Computed values

NiFe (space group R-3m), (10-11) surface, 6.4 Å film / PBEsol / calculated Eg: 0.0 eV
BrClN2Ti2 (space group Pmm2, no. 25) / PBE+D3(BJ) / mean atomic volume: 17 Å³/atom
BeCdP4Sn2 (space group I-4, no. 82) / PBE+D3(BJ) / hole effective mass (harmonic mean over directions): 0.166 m_0
manganese disulfide (space group P-1, no. 2) / PBE / calculated minimum direct energy gap: 0.295 eV
MgTiO3, sheet / HSE06 / valence band maximum below the vacuum level: 6.2 eV
monoclinic lithium metazirconate(010) surface (space group C2/c, no. 15), 13.6 Å thin film / PBE / valence band maximum below the vacuum level: 5.4 eV
MoS3Se3Te2W3 (space group Pm, no. 6) / PBE / electron band mass: 0.69 m_0
thenardite (Na2SO4) (space group Fddd), (010) surface, 4.9 Å film / PBEsol / average nearest-neighbor distance: 1.730 Å / height difference between the highest and lowest nuclei in the film: 4.142 Å / minimum distance between any two atoms: 1.481 Å
CNNbZr (space group R3m, no. 160), neutral N_C defect, 28 atoms per supercell / r2SCAN / mean radial displacement of the defect's first coordination shell (positive outward): 0.028 Å / maximum change in position of a host atom: 0.054 Å
A15 Nb3Sb / PW91 / density of states N(E) averaged over approximately EF ± 0.4 eV: 0.614 states/eV per atom
CdSb2Sn (space group P3m1, no. 156) / PET-OMat-S (machine-learned potential) / bulk elastic modulus: 35 GPa
CHfNTi(110) surface (space group P4/mmm, no. 123), 11.1 Å thin film / PBE / γ_surf: 1.4 J/m2
zinc-blende gallium(III) phosphide (space group F-43m, no. 216), neutral Ga_i defect, 32 atoms per supercell / PBE / maximum change in position of a host atom: 0.112 Å
Cu3Ni2(10-11) surface (space group R-3m, no. 166), 6.5 Å thin film / PBE / γ_surf: 1.9 J/m2
C14 Al2Hf, neutral Al_Hf defect, supercell size: 36 atoms, chemical potential limit: Hf-rich / PET-OMat-S (machine-learned potential) / formation enthalpy: 2.4 eV
Al2Ga2Sr(010) surface (space group Imm2, no. 44), 8.9 Å thin film / PBEsol / density of states N(E) averaged over approximately EF ± 0.2 eV: 0.439 states/eV per atom